Computed values

1. Ge1 Mo1 Si1(110) slab (P4/mmm), d_slab = 6.9 Å: r2SCAN meta-GGA work function 4.25 eV
2. Ir2 Si1(010) slab (Pnma), d_slab = 8.0 Å: TM work function 5.07 eV
3. N5 Nb3 Ti2(010) slab (C2/m), d_slab = 4.3 Å: HSE06 hybrid DFT work function 2.53 eV
4. Co5Cu2 (R-3m), (11-20) surface, 4.9 Å film: r2SCAN+rVV10 work function 4.56 eV
5. V1 W1, thin film exposing the (100) face, approximately 8 Å thick: GGA-PBEsol work function 3.88 eV
6. Ag3 In1 Sn2(010) slab (Cmcm), d_slab = 8.5 Å: DFT-LDA work function 4.59 eV
7. Cu1 Fe4 Rh5(101) slab (P4/mmm), d_slab = 5.8 Å: HISS work function 3.90 eV
8. C1 Cr1 N1 Nb1(11-20) slab (R3m), d_slab = 9.2 Å: HSE12s (remark: doubtful) work function 3.57 eV
9. Cu1 Ge1 P2, thin film exposing the (110) face, film thickness ~8 Å, plane indexed on the ordered lattice: GGA-PBEsol work function 5.02 eV
10. Mg1 Mn1 Pt1 Rh1(110) slab (F-43m), d_slab = 6.5 Å: r2SCAN meta-GGA work function 4.40 eV
11. Al2 Ba3 Sn2, thin film exposing the (100) face, approximately 11 Å thick: r2SCAN meta-GGA work function 3.17 eV
12. Ge1 Hg1 Se1(110) slab (Pmn21), d_slab = 16.6 Å: DFT-LDA (remark: doubtful) work function 4.80 eV
13. PtPdAgB (R3m), (11-20) surface, 7.7 Å film: r2SCAN+SOC work function 4.86 eV
14. ordered InAs0.4Sb0.6(11-20) slab (R-3m), d_slab = 4.1 Å: GGA-PBEsol work function 4.50 eV
15. ordered Hf0.2Ti0.8C(110) slab (I4/mmm), d_slab = 8.7 Å: r2SCAN meta-GGA work function 4.33 eV
16. Bi1 Ga2 In6(010) slab (C2/m), d_slab = 7.0 Å: DFT-LDA work function 4.19 eV
17. As1 Hf2(10-10) slab (P-62m), d_slab = 12.5 Å: TASK work function 3.59 eV
18. Ba3 Bi4 In2, thin film exposing the (010) face, film thickness ~7 Å, plane indexed on the ordered lattice, Tl replacing the outermost In atoms: HSE12s (remark: doubtful: this k-mesh is coarse for a metal) work function 3.37 eV
19. Ir3 Sn4, thin film exposing the (10-11) face, ca. 7 Å thick, outermost tin exchanged for silicon: HSE06 hybrid DFT work function 5.05 eV
20. Pt6 Si1 Y2(100) slab (C2/m), d_slab = 9.3 Å: vdW-DF3-opt1 work function 4.38 eV
21. Mo1 Pt4(100) slab (I4/m), d_slab = 9.3 Å: HISS work function 5.28 eV
22. O1 Sn2 Ti6(0001) slab (P-3m1), d_slab = 9.4 Å: SOGGA work function 4.30 eV
23. Ga1 Mg1 Sc1(10-10) slab (P-62m), d_slab = 12.0 Å: r2SCAN meta-GGA work function 3.50 eV
24. LaYIrGa (Amm2), (010) surface, 10.4 Å film: BLYP work function 2.03 eV
25. Cu2 Dy1 Si2(100) slab (I4/mmm), d_slab = 5.9 Å: r2SCAN meta-GGA (remark: doubtful: the cell isn't fully relaxed) work function 4.11 eV
26. Sr4Mg5La (P4/mmm), (110) surface, 11.5 Å film: r2SCAN+SOC work function 2.82 eV
27. Ag8 Cu1(0001) slab (P-31m), d_slab = 20.8 Å: BEEF-vdW work function 4.57 eV
28. Ca1 Ga1 In1 Pd2(100) slab (P4/nmm), d_slab = 4.3 Å: HSE06 hybrid DFT (remark: doubtful) work function 3.76 eV
29. CoNi2Cu (I4/mmm), (100) surface, 5.2 Å film: r2SCAN meta-GGA work function 4.74 eV
30. Mo1 Ni2, thin film exposing the (001) face, ~8 Å thick ({0001} of the parent hexagonal lattice), outermost Ni replaced by Pd: GAM work function 4.91 eV
31. Cu1 Ni3 Sb1 Sn2(010) slab (Cm), d_slab = 8.0 Å: GGA-PBEsol work function 4.63 eV
32. Ga1 Mn1 Si1(110) slab (I4/mmm), d_slab = 8.3 Å: GGA-PBEsol work function 4.60 eV